Simulation summary

Ge$_2$Ru (Pnnm, #58), in the PtGe$_2$ lattice / optPBE-vdW / density of states within about 0.2 eV of the Fermi energy 0.104 states/eV per atom
CrMoW$_2$ (Fm-3m, #225), in the V$_2$MoCr lattice / MVS / density of states within about 0.2 eV of the Fermi energy 0.393 states/eV per atom / mean Fermi speed 4.441 10⁵ m/s / largest on-site spin moment 0.117 μ_B
MgHf3N (Pm-3m) / mBEEF / density of states within about 0.2 eV of the Fermi energy 0.497 states/eV per atom
NbW$_4$Zr (F-43m, #216) / OFR2 / density of states within about 0.2 eV of the Fermi energy 0.482 states/eV per atom